Computed values

Ba2Sr2Zn4Si3Ge (I4mm) by BLYP (remark: doubtful: it includes the strain energy of another functional's geometry) -> heat of formation -0.4 eV per atom